Computed values

| formula | space group | system | method | remark | result |
|---|---|---|---|---|---|
| reactant complex (RC) for the insertion reaction ReCl5 + SiCl2 → Re(SiCl3)Cl4 in the gas phase | - | triplet electronic state | PBE0-D3(BJ)//ωB97X-D3(BJ) | not checked against measurements; strong spin-orbit coupling is left out | enthalpy at 298 K relative to the separated reactants -55.1 kJ/mol |
| pristine tungsten (110) substrate | - | N atom (bonded to H and 2 C, and to W of the surface) of intact adsorbed HNMe2, θ = 0.88 nm⁻² | r²SCAN on r²SCAN+rVV10 geometries | - | Bader charge of N (ground state) -1.21 e; Bader charge of N (with the core hole, counting its charge) -1.24 e; adsorbate's gain of Bader electrons with the core hole (which overstates the charge transfer) 0.41 |
| SiO2 layer on the (1-100) surface of GaN | - | O vacancy (charge 0; 5.5 Å into the amorphous SiO2 from the interface; nearest its centre are Si at 1.3 Å, Si at 1.4 Å and O at 2.2 Å) in a stack | PBEsol on HSE06 geometries | atoms' shifts narrowly missed their lab check; one small model of the interface | initial-state O 1s binding-energy shift caused by the defect (one atom 2.7 Å from the defect's centre) 0.04 eV; initial-state Si 2p binding-energy shift caused by the defect (one atom 3.5 Å from the defect's centre) 0.11 eV; initial-state Si 2p binding-energy shift caused by the defect (one atom 3.6 Å from the defect's centre) 0.07 eV; initial-state O 1s binding-energy shift caused by the defect (mean over 2 atoms 3.6 Å from the defect's centre) 0.06 eV; initial-state O 1s binding-energy shift caused by the defect (one atom 3.7 Å from the defect's centre) -0.03 eV; initial-state Si 2p binding-energy shift caused by the defect (one atom 3.8 Å from the defect's centre) -0.06 eV |
| gaseous Cu(hfac)2⁺ | - | triplet, cation of: bis(hexafluoroacetylacetonato)copper | r²SCAN-D4//ωB97X-D3(BJ) | the singlet is spin-contaminated, so the true gap is probably about twice this; a ground state's spin is unsure | electronic energy of the singlet relative to the triplet 0.06 eV |
| F absorbed interstitially just beneath the TiSi(210) surface with Si/Ti termination | - | axes b < c < a, the most weakly bound atom of an adsorbed layer of 5.1 F atoms/nm² (5 per cell), with the others left on the surface, most stable site up to 2.15 Å deep | r²SCAN+rVV10 on rescaled rev-vdW-DF2 geometries | the same calculation in rev-vdW-DF2 missed its lab check on pure metals | energy relative to F on the surface 1.75 eV |
| Ge(OH)3-SiH3 + ClO⁻ reaction in aqueous solution (Ge–Si bond oxidation, SiGe cluster model) | - | with 3 extra water molecules treated explicitly, 1 mol L⁻¹ etchant, oxidation via a multistep mechanism | ωB97M-V/SMD//B3LYP-D4 | this method missed its lab check; only the oxidant's O transfer was searched, and its Cl transfer may be much faster; ωB97M-V's barriers for Ge and SiGe are far above those from measured etch rates | Gibbs energy barrier at 25 °C (largest rise from the reactants or any minimum reached first) 32.3 kJ/mol; log10 of the Eyring rate per bond in s⁻¹ (25 °C, 1 mol/L of etchant) 7.1; log10 of the second-order Eyring rate constant per bond in L mol⁻¹ s⁻¹ (25 °C, dilute limit) 7.1 |
| bare TiN(100) | - | F atom (bonded to Ti of the surface; one of 3 alike) of reacted SF4 (split into FS (on Ti) and 3 × F (on Ti)), coverage 0.86 per nm² | r²SCAN ΔSCF on r²SCAN+rVV10 geometries | its lab check passed, but had no case like this; other products may be lower | core-level F 1s binding energy (from the Fermi level, calibrated to one measured line) 683.88 eV |
| SnO2 (P42/mnm) with V on 4.17% of the Sn sites (1.1×10²¹ cm⁻³) | - | periodic array of neutral dopants, at the undoped r2SCAN lattice, site symmetry mmm | DFT (r2SCAN) | not checked against measurements | mean nearest-neighbor distance of V 1.965 Å; shortest nearest-neighbor distance of V 1.951 Å; longest nearest-neighbor distance of V 1.972 Å; displacement of V from the lattice site 0.00 Å; magnetic moment per dopant 1 μB; mean nearest-neighbor distance of the replaced atom in the undoped host 2.064 Å |
| CH3CH(CH2)NCHCNC(CH3)CH3 on the mixed cobalt/silicon-terminated CoSi2 (110) surface | - | - | RPBE//rev-vdW-DF2 | the same calculation in rev-vdW-DF2 missed its lab check | formation energy (against CH4(g), NH3(g) and H2(g)) 10.10 eV |
| gallium zinc oxide (amorphous, 1 Ga per 1 Zn) | - | O atom (bonded to 1 Ga and 2 Zn; 3.21 Å from the defect) at interstitial H (charge -1; as H on metal; nearest metals Ga at 1.6 Å, Zn at 1.7 Å, Zn at 2.7 Å, Ga at 2.7 Å and Ga at 3.2 Å) | HSE06 on r²SCAN geometries | such values missed their lab check; a learned potential made the glass; usually not the lowest form at this charge; includes a lasting rearrangement of the glass | quadrupole coupling C_Q of ¹⁷O 5.78 MHz |
| monoclinic zirconia | P2_1/c | Al-H pair (Al_Zr–H_i), charge +1, spin 1/2, about C1 symmetry, nucleus: Zr with 7 O at 2.02 to 2.33 Å, 2.14 Å from the atom with the most spin | PBEsol on HSE06 geometries | a lower, rearranged state exists | quadrupole coupling eQVzz/h of ⁹¹Zr -28.0 MHz; net spin on the atom (in its Voronoi cell) -0.011 electrons |
| aqueous peroxyacetic-acid/HF oxidation of the Ge-Si bond in Ge(OH)3-SiH3 (a SiGe cluster model) | - | 3 additional explicit water molecules, 1 M preassociated etchant, stepwise oxidation | PBE0-D3(BJ)/SMD//B3LYP-D4 | this method missed its lab check | Gibbs energy of the ninth transition state relative to the separated reactants (Ge-O forms, O-O breaks and 3 H transfers, 25 °C) 31.6 kJ/mol; Gibbs energy of the product complex relative to the separated reactants (25 °C) -430.8 kJ/mol |
| reaction H2* + F* → HF* + H* on Ir(211) precovered with 14.6 F per nm² | - | lateral cell area: 1.09 nm² | r²SCAN+rVV10//rev-vdW-DF2 | the same calculation in rev-vdW-DF2 missed its lab check on clean surfaces' barriers; the layer rearranges into a higher form than its reference, and a lower one may exist; the layer has a lower arrangement that the search missed; a lower minimum lies just before the saddle; the top lies below the separated reactants or products | activation barrier from the separately adsorbed reactants -0.25 eV |
| Si0.5Ge0.5(100)-(2×1), with one H on each dimer atom | - | etch step (*Ge)2(*SiH)GeH + I(g) → (*Ge)2(*SiH)Ge• + HI(g) (I• taking H), 1.22 nm² cell | HSE06-D3(BJ)//r²SCAN+rVV10 with a ωB97M-V cluster correction | r2SCAN+rVV10 missed its lab check on barriers; a barrierless path may exist; a lower path may exist; no saddle was found; one random arrangement of the alloy; semilocal DFT tends to lower or remove radicals' barriers | activation barrier (from the adsorbed state) 0.26 eV |
| 4H-SiC | P63mc | vacancy of Si next to interstitial H, on the quasi-cubic site of Si, net spin 1 μB at charge -2 and 0 μB at charge -3 | hybrid DFT (HSE06) | such values missed their lab check | relaxation energy (charge -2, from the geometry of charge -3) 0.36 eV; Huang Rhys factor (charge -2, from the geometry of charge -3) 4.9; effective phonon energy (charge -2, along the -2/-3 configuration coordinate) 65 meV; relaxation energy (charge -3, from the geometry of charge -2) 0.41 eV; Huang Rhys factor (charge -3, from the geometry of charge -2) 5.3; effective phonon energy (charge -3, along the -2/-3 configuration coordinate) 70 meV |
| pristine α-Al2O3(0001) | - | top Al atom (originally bonded to 3 O) carrying 3 OiPr (the surface has 3 H on its O atoms), A = 1.37 nm² per surface cell | r²SCAN+rVV10 | - | Bader charge of the Al atom 2.60 e; total Bader charge of the ligands -2.59 e; outward displacement of the Al atom 1.12 Å; length of the Al atom's shortest bond to the surface 1.93 Å; number of the Al atom's remaining bonds to the surface 3 |
| cubic yttrium oxide | Ia-3 | Ge-Ge pair (GeY–GeY), charge -1, spin 1/2, on the Y site with 6 O at a mean 2.28 Å and the Y site with 6 O at a mean 2.28 Å, about C1 symmetry, nucleus: O with 3 Y at 2.17 to 2.21 Å, 2.75 Å from the atom with the most spin | r²SCAN on HSE06 geometries | this charge is never the stable one; in a test radical the isotropic part was over 25% off the all-electron value | isotropic ¹⁷O hyperfine coupling a -17.4 MHz; axial ¹⁷O hyperfine coupling b (A∥ = a + 2b) -4.87 MHz |
| In-Ga-Zn oxide (amorphous, 3:2:1 metal atomic ratio) | - | O atom (bonded to 2 In, 1 Ga and 1 Zn; 3.40 Å from the defect) at an O vacancy with one H 2.4 Å away (charge -1; as H on metal; the missing O was bonded to 1 In, 1 Ga and 2 Zn; the metals nearest to the vacant site are In at 1.7 Å, In at 1.9 Å, Ga at 2.5 Å, In at 2.5 Å and In at 3.4 Å) | DFT (r2SCAN) | such values missed their lab check; a learned potential made the glass; it may ionize in a larger cell; metals trap two of the electrons, and in HSE06 such forms are almost never as stable as charge +1 | quadrupole coupling C_Q of ¹⁷O 2.22 MHz; field-gradient asymmetry η 0.76 |
| the reaction Rh(acac)3* → Rh(acac)2* + acac* on Rh(111) precovered with 5.7 CO per nm² | - | 1.57 nm² cell, acac: acetylacetonate | RPBE//rev-vdW-DF2 | the saddle has no imaginary mode on a rigid slab; DFT didn't follow the whole path; the reactant is unbound in this method, so this means little | activation barrier from the adsorbed reactant 1.21 eV |
| Si(100)-(2×1), with one F on each dimer atom | - | etch step (*Si)2SiF2 + Cl2(g) → (*Si)SiClF2 + *SiCl (Cl2 breaking the Si-Si back bond; once the site has reacted with 1 F2), 1.18 nm² cell | transition-state theory on HSE06-D3(BJ)//r²SCAN+rVV10 with a CCSD(T) cluster correction | r2SCAN+rVV10 missed its lab check on barriers; a lower path may exist; for an etchant aimed at that atom, though a free one may go elsewhere | log10 of the rate of crossing the barrier in s⁻¹ (from the gas at 1 Torr, per free site, 25 °C) -14.3; log10 of the rate of crossing the barrier in s⁻¹ (from the gas at 1 Torr, per free site, 250 °C) -7.1; log10 of the rate of crossing the barrier in s⁻¹ (from the gas at 1 Torr, per free site, 600 °C) -3.1; log10 of the rate constant of crossing the barrier in s⁻¹ (from the adsorbed state, 25 °C) -7.7; log10 of the rate constant of crossing the barrier in s⁻¹ (from the adsorbed state, 250 °C) 0.7 |
| pristine MgO(100) | - | ordered monolayer of the amine C4H11N (R-NH2 → RNH2*, R = butyl), 3.25 × 10¹⁴ molecules/cm², 2 per cell | BEEF-vdW on rev-vdW-DF2 geometries | this kind of calculation missed its lab check; such changes were mostly too negative | change in work function on coating (the step in the vacuum level, with no band bending) -1.09 eV |
| anatase-type TiO2 with a clean exposed (101) plane | - | ordered monolayer of the phosphonic acid C11H26NO3P (R-PO(OH)2 → RPO3H* + H*, R = 11-aminoundecyl, H* on a surface anion) | r²SCAN+rVV10 on rev-vdW-DF2 geometries | not checked against measurements; a small difference, which magnifies errors | reaction energy per added molecule (on going from 2.58 to 3.45 per nm², negative if favourable) -2.8 eV |
| pristine tantalum (110) substrate | - | Ti atom (in Cl2Ti; bonded to 2 Cl, and to 3 Ta of the surface) of the adsorbed product of the step TiCl3* → TiCl2* + Cl* (earlier: TiCl4 dissociates at its bond to Cl), θ = 0.81 nm⁻² | r²SCAN on r²SCAN+rVV10 geometries | may be in another magnetic state; the product may have lower forms; may include a change of magnetic state | Bader charge of Ti (with the core hole, counting its charge) 0.66 e; local spin moment of Ti (with the core hole) 2.55 μB; adsorbate's gain of Bader electrons with the core hole (which overstates the charge transfer) 1.22 |
| tungsten substituting for gallium near the interface of amorphous HfO2 on amorphous InGaZnO4 | - | 1.4 Å into the a-InGaZnO4 from interface 1 | TASK | one site in one model; shallow levels aren't counted; includes a wider rearrangement of the stack | stable charge across the gap of amorphous InGaZnO4 3 e |
| beta-Si3N4 | P63/m | Ge on Si's site next to Si on N's site, charge +2, spin 1/2, on the N site with 3 Si at a mean 1.74 Å, about Cs symmetry, nucleus: N with 3 Si at 1.73 to 1.74 Å, 3.32 Å from the atom with the most spin, mean of 2 alike | hybrid DFT (HSE06) | - | isotropic ¹⁴N hyperfine coupling a 12.8 MHz; axial ¹⁴N hyperfine coupling b (A∥ = a + 2b) 1.75 MHz; quadrupole coupling eQVzz/h of ¹⁴N -2.34 MHz; field-gradient asymmetry η 0.02; net spin on the atom (in its Voronoi cell) 0.036 electrons; net s spin on the atom (in its PAW sphere) 0.004 electrons |
| Cl_O in amorphous In-Ga-Zn-O (In:Ga:Zn = 1:3:2) | - | parent site O, CN = 4: Ga (1.82 Å), Zn (1.99, 2.00, 2.02 Å) | HISS | a learned potential made the glass; not checked against measurements; one site in one model | Fermi level, counted upwards from the conduction band minimum, at which the ion takes two electrons and parts into a neutral O vacancy and a distant ion (charge +1) -0.38 eV |
| MoF6 on Al-precovered Mo(110) (14.3 Al/nm²) | - | lateral cell area: 1.12 nm² | optB88-vdW//rev-vdW-DF2 | the same calculation in rev-vdW-DF2 missed its lab check on clean surfaces; an adsorbed state may be short-lived | adsorption energy (negative if bound) -3.79 eV; change in adsorption energy from the clean surface (positive if weaker) -0.98 eV |
| gaseous P(OH) | - | name: hydroxophosphorus | binary-encounter-Bethe (BEB) theory on G0W0 levels//ωB97X-D3(BJ) | not checked against measurements | electron-impact ionization rate coefficient (Maxwellian electrons, kT = 2 eV) 2.9e-16 m³/s; electron-impact ionization rate coefficient (Maxwellian electrons, kT = 3 eV) 1.8e-15 m³/s; electron-impact ionization rate coefficient (Maxwellian electrons, kT = 5 eV) 9.8e-15 m³/s; electron-impact ionization rate coefficient (Maxwellian electrons, kT = 10 eV) 4.4e-14 m³/s |
| gallium antimonide | F-43m | Te_Sb at the Sb core of the 90° Shockley partial dislocation, Burgers vector 1/6⟨112⟩, line along ⟨110⟩, glide plane (111), core structure: glide set, with the double-period reconstruction, one defect per 17.3 Å of line | DFT (r2SCAN) | - | distance from Te to its nearest atom (in the bulk, charge +1) 2.76 Å; Löwdin charge of Te (in the bulk, charge +1) 0.28 e |
| gallium phosphide | - | O-vacancy pair (OP–VGa), charge 0, spin 1, about C3v symmetry, nucleus: P with 4 Ga at 2.36 to 2.39 Å, 3.93 Å from the atom with the most spin, mean of 6 alike | PBEsol on HSE06 geometries | the isotropic part lacks core polarization; in a test radical the isotropic part was over 25% off the all-electron value | isotropic ³¹P hyperfine coupling a 12.7 MHz; axial ³¹P hyperfine coupling b (A∥ = a + 2b) 8.13 MHz |
| isolated Zr adatom on C49-type ZrSi2(130) with Si termination | - | lowest-energy termination, no surface reconstruction | DFT (PBEsol) | not checked against measurements; its lowest form is Si vacancy plus Si adatom plus Zr adatom; may depend on the cell's size; uses lower magnetic states in which it wasn't relaxed; this ideal face wouldn't be stable in equilibrium | effective formation energy (against the bulk, stoichiometric crystal at 300 °C) 1.84 eV |
| gaseous SnH3(NCO) | - | name: trihydrido(isocyanato)tin | binary-encounter-Bethe (BEB) theory on G0W0 levels//ωB97X-D3(BJ) | not checked against measurements | total electron-impact ionization cross section at 12 eV 0.176 Å²; total electron-impact ionization cross section at 15 eV 1.11 Å²; total electron-impact ionization cross section at 20 eV 3.30 Å²; total electron-impact ionization cross section at 30 eV 6.46 Å²; total electron-impact ionization cross section at 50 eV 8.98 Å²; total electron-impact ionization cross section at 70 eV 9.53 Å² |